First-principles data

Within GGA-PBEsol, perovskite SrHfO₃ with 1 Mg and 2 Ta both substituting for Hf per 8 formula units (most stable configuration found, fully relaxed, P1̄ symmetry, pseudocubic a ≤ b ≤ c) (remark: the same calculation in PBEsol on the r2SCAN+rVV10 structure missed its lab check) is found to have an ion-clamped dielectric constant in the a direction of 4.49, a clamped-ion permittivity along the b axis of 4.46 and an optical permittivity ε∞ along c of 4.48.

rutile-type TiO₂ with 1 Zr substituted for Ti per 8 formula units (film orientation: (110), biaxial strain: 0%, space group: C2/m, axes: ideal rutile cell with a ≤ b) was studied in DFT-LDA (remark: the same calculation in PBEsol on the r2SCAN+rVV10 structure missed its lab check; for one orientation of the dopants), where its ion-clamped dielectric constant in the a direction equals 6.93, its clamped-ion permittivity along the b axis equals 6.93 and its optical permittivity ε∞ along c equals 8.22.

perovskite SrTiO₃ with 1 Ga and 1 Ta both substituting for Ti per 8 formula units (lowest arrangement found, stress-free, space group R3, pseudocubic axes a ≤ b ≤ c) was studied in GGA-PBEsol (remark: the same calculation in PBEsol on the r2SCAN+rVV10 structure missed its lab check), where its ion-clamped dielectric constant in the a direction equals 5.74, its clamped-ion permittivity along the b axis equals 5.74 and its optical permittivity ε∞ along c equals 5.74.

perovskite-type NaNbO₃ (equilibrium R3c lattice, pseudocubic axes a, b, c from shortest to longest) was studied in DFT-LDA (remark: the same calculation in PBEsol on the r2SCAN+rVV10 structure missed its lab check; functionals give different space groups), where its ion-clamped dielectric constant in the a direction equals 5.50, its clamped-ion permittivity along the b axis equals 5.52 and its optical permittivity ε∞ along c equals 5.52.

Within DFT-LDA, TiO₂ in the rutile structure with Mg on 1 of the Ti sites and 1 O site left vacant in 8 formula units (film orientation: (110), biaxial strain: 0%, space group: Cm, configuration: lowest in energy found, axes: ideal rutile cell with a ≤ b) (remark: the same calculation in PBEsol on the r2SCAN+rVV10 structure missed its lab check; for one orientation of the dopants) is found to have an ion-clamped dielectric constant in the a direction of 6.10, a clamped-ion permittivity along the b axis of 6.10 and an optical permittivity ε∞ along c of 6.91.

Ga/Cl co-substituted anatase TiO₂ with 1 Ga on the Ti sublattice and 1 Cl on the O sublattice per 8 f.u. (most stable of the configurations tested, unstressed, P1 space group, axes in the ideal anatase setting with a ≤ b) was studied in PBEsol on r2SCAN+rVV10 geometries (remark: this method missed its lab check), where its ion-clamped dielectric constant in the a direction equals 5.98, its clamped-ion permittivity along the b axis equals 5.28 and its optical permittivity ε∞ along c equals 5.57.

Within GGA-PBEsol, TiO₂ in the rutile structure with Mg on 1 of the Ti sites and 1 O site left vacant in 8 formula units (film orientation: (101), in-plane lattice: clamped to SnO₂, space group: P1, configuration: lowest in energy found, axes: ideal rutile cell) (remark: the same calculation in PBEsol on the r2SCAN+rVV10 structure missed its lab check; for one orientation of the dopants) is found to have an ion-clamped dielectric constant in the a direction of 5.55, a clamped-ion permittivity along the b axis of 5.47 and an optical permittivity ε∞ along c of 6.54.

Within PBEsol on r2SCAN+rVV10 geometries, perovskite-type SrTiO₃ (commensurate (001) film on LaNiO₃, space group I4cm, indexed on the pseudocubic cell with a ≤ b) (remark: this method missed its lab check) is found to have an ion-clamped dielectric constant in the a direction of 6.22, a clamped-ion permittivity along the b axis of 6.22 and an optical permittivity ε∞ along c of 5.67.

Within DFT-LDA, SrHfO₃ perovskite with 2 Al on Hf sites and 1 oxygen vacancy per 8 f.u. (lowest arrangement found, stress-free, space group Amm2, pseudocubic axes a ≤ b ≤ c) (remark: the same calculation in PBEsol on the r2SCAN+rVV10 structure missed its lab check) is found to have an ion-clamped dielectric constant in the a direction of 4.29, a clamped-ion permittivity along the b axis of 4.29 and an optical permittivity ε∞ along c of 4.28.

Ca-substituted perovskite SrTiO₃ (4 Ca on Sr sites per 8 formula units) ((001)-oriented film, +3% biaxial epitaxial strain, one SQS supercell, Pm symmetry, apc ≤ bpc) was studied in DFT-LDA (remark: the same calculation in PBEsol on the r2SCAN+rVV10 structure missed its lab check; for one orientation of the dopants), where its ion-clamped dielectric constant in the a direction equals 5.30, its clamped-ion permittivity along the b axis equals 5.52 and its optical permittivity ε∞ along c equals 5.85.

Within DFT-LDA, perovskite-type NdLuO₃ (Pnma (No. 62), unstressed, pseudo-cubic axes ordered a ≤ b ≤ c) (remark: the same calculation in PBEsol on the r2SCAN+rVV10 structure missed its lab check) is found to have an ion-clamped dielectric constant in the a direction of 4.68, a clamped-ion permittivity along the b axis of 4.68 and an optical permittivity ε∞ along c of 4.38.

Within PBEsol on r2SCAN+rVV10 geometries, (Sc, H) co-doped anatase TiO₂ (1 Sc_Ti + 1 H_i in 16 f.u.) (most stable configuration found, fully relaxed, Pm symmetry, ideal anatase axes, a ≤ b) (remark: this method missed its lab check) is found to have an ion-clamped dielectric constant in the a direction of 6.66, a clamped-ion permittivity along the b axis of 6.46 and an optical permittivity ε∞ along c of 6.03.